Computed values

* MgBeSe2 (I-42d, tetragonal): r²SCAN, averaged at 300 K direction-averaged hole mass 0.89 m0
* ZnGe2Se3 (R3m, rhombohedral): r²SCAN+rVV10, without spin-orbit coupling, averaged at 300 K direction-averaged hole mass 0.49 m0
* Cr2TeO6 (P42/mnm): r²SCAN+U, averaged at 300 K direction-averaged hole mass 5.21 m0
* ZrTe2I2 (C2/m): r²SCAN+rVV10, averaged at 300 K direction-averaged hole mass 1.45 m0
* Li2TlBO3 (Pmmn): r²SCAN, averaged at 300 K direction-averaged hole mass 0.66 m0
* Li4AgCl5 (C2/m, monoclinic): r²SCAN+rVV10, averaged at 300 K direction-averaged hole mass 3.30 m0
* BaBe2N2 (I4/mcm, tetragonal): r²SCAN, averaged at 300 K direction-averaged hole mass 2.21 m0
* LaMgAsI2 (P2/m, monoclinic): r²SCAN+rVV10, averaged at 300 K direction-averaged hole mass 0.92 m0